At the MACE-MPA-0 (machine-learned potential) level, a Ge atom occupying an Al lattice site (site 2 of 4) in ordered Ga0.2Al0.8P0.2Sb0.8 (R3m) (substituted fraction x = 1/16) shows a substitution energy of 0.9 eV.

At the DFT-PBEsol level, a neutral Sn-on-Se antisite in Sn2GeSeTe2 (P3m1) (24-atom supercell, referenced to the pure elements) (remark: doubtful) shows a defect formation energy of 1.4 eV.

According to DFT-r2SCAN, the (010) surface of Mg2Zn4S3Te3 (Cm) (6.2 Å film) has a mean distance to the nearest neighbour of 2.373 Å, a distance between the film's outermost nuclei of 4.935 Å and a shortest distance between two atoms of 2.245 Å.

According to DFT-HSE06, a Ge atom occupying a Bi lattice site (site 1 of 2) in ScBi2AlO6 (R3) (substituted fraction x = 1/6) has a computed gap between filled and empty levels of 1.372 eV, a net spin moment of the cell of 1 μB and a largest spin moment on one atom of 0.341 μB.

At the PET-MAD-S 1.6 (machine-learned potential) level, the cadmium(II) sulfide (10-10) surface (P63mc) (3.6 Å thick) shows a surface energy of 0.4 J/m2.

At the MACE-MPA-0 (machine-learned potential) level, MgHfRe2Fe2 (Pm) shows a volume of 15 Å³/atom.

According to DFT-r2SCAN, ω-zirconium has a density of states within about 0.4 eV of the Fermi level of 0.891 states/eV per atom.

According to MACE-MPA-0 (machine-learned potential), the CuZnSe2 (11-20) surface (R3m) (5.8 Å thick) has a surface energy of 0.4 J/m2.

According to PBEsol+D3, the CdZn2O3 (11-20) surface (P3m1) (10.1 Å thick) has an electron affinity of 4.9 eV.

At the DFT-PBEsol level, a slab model of the (111) surface of MnPt3 (about 9 Å thick, with niobium in place of the outermost manganese) shows a computed band gap of 0.0 eV.

According to revPBE, the ordered AlP0.5As0.5 (11-20) surface (R3m) (5.9 Å thick) has an electron affinity of 5.0 eV.

At the WC level, the TiAl2 (010) surface (Cmmm) (6.1 Å thick) (remark: doubtful: the k-mesh, or the interpolation on it, may be too coarse) shows a density of states within about 0.2 eV of the Fermi level of 0.433 states/eV per atom.

At the DFT-PBEsol level, In2Al3GaN6 (P1) shows a volume of 12 Å³/atom.

At the DFT-PBEsol level, the orthorhombic palladium monosilicide (001) surface (6.1 Å thick) shows a work function of 4.6 eV.

At the DFT-PBE level, the (11-20) surface of θ-TaN (P-6m2) (5.9 Å film) shows a computed band gap of 0.0 eV. When bulk TaN (ε, hexagonal B35) is measured, the band gap is 0 eV (a metal, no gap).

At the DFT-PBEsol level, BiIn3O6 (R3) shows a lattice constant a of 5.653 Å and a lattice constant c of 14.73 Å.